Computed values

YHBrI (space group P-3m1), free-standing 2D crystal, 1 layer
functional: r2SCAN+D3(BJ)
conduction-band effective mass: 2.45 m_0

Zn2ZrTi3O10 (space group Cm)
functional: hybrid DFT (HSE06)
remark: doubtful
conduction-band effective mass: 2.73 m_0

SrPb2Te3 (space group P-3m1)
functional: DFT (LDA)
conduction-band effective mass: 0.16 m_0

bismuth telluride (space group R3m), free-standing 2D crystal, 1 layer
functional: r2SCAN+D4
conduction-band effective mass: 0.10 m_0

ZrPt2S6 (space group C2/m)
functional: rVV10
conduction-band effective mass: 0.81 m_0

Li2Sn3PbCl10 (space group P1)
functional: DFT (PBEsol)
remark: doubtful
conduction-band effective mass: 0.68 m_0

Hf3ZrO8 (space group Pm)
functional: DFT (PBEsol)
conduction-band effective mass: 0.87 m_0

Cs4BaSrCd2As4 (space group I-42m)
functional: DFT (r2SCAN)
conduction-band effective mass: 0.16 m_0

K2MnH6 (space group Fm-3m)
functional: r2SCAN+SOC
remark: doubtful
conduction-band effective mass: 2.40 m_0

TiSi3O8 (space group P3m1)
functional: DFT (r2SCAN)
remark: doubtful
conduction-band effective mass: 4.90 m_0

LaAuO (space group R-3m)
functional: r2SCAN+D3(BJ)-ATM
conduction-band effective mass: 0.68 m_0

Sr3Ta2O8 (space group R-3m)
functional: DFT (LDA)
conduction-band effective mass: 0.42 m_0

Al2PN (space group Cm)
functional: PBEsol+D3
remark: doubtful
conduction-band effective mass: 0.26 m_0

TaNb3Sn2O12 (space group P1)
functional: r2SCAN+D3(BJ)
remark: doubtful
conduction-band effective mass: 1.78 m_0

TiSnSi2O8 (space group Pmmm)
functional: DFT (r2SCAN)
conduction-band effective mass: 1.03 m_0

CsK2Br3 (space group Immm)
functional: DFT (PBEsol)
conduction-band effective mass: 0.37 m_0

Ag2Se3STa2O14 (space group Pm)
functional: r2SCAN+D3(BJ)
remark: doubtful
conduction-band effective mass: 1.04 m_0

Cs3Au2Br (space group P4/mmm)
functional: DFT (LDA)
remark: doubtful
conduction-band effective mass: 0.33 m_0

high-temperature Ru2Ge3
functional: DFT (r2SCAN)
conduction-band effective mass: 1.96 m_0

BaBi2O6 (space group Fddd)
functional: DFT (r2SCAN)
conduction-band effective mass: 0.46 m_0

Pb2Zr3O8 (space group C2/m)
functional: vdW-DF3-opt1
conduction-band effective mass: 1.30 m_0

CsRbAu2SSe (space group Pm)
functional: DFT (PBEsol)
remark: doubtful: it relaxed to a cell whose proportions differ from the given one's by over 8%
conduction-band effective mass: 0.25 m_0

BaSr3Zr2S4Te4 (space group Amm2)
functional: DFT (r2SCAN)
remark: doubtful: the gap is so narrow that the bands may be inverted
conduction-band effective mass: 0.28 m_0

HgSbTeI (space group Cm)
functional: TASK
conduction-band effective mass: 0.29 m_0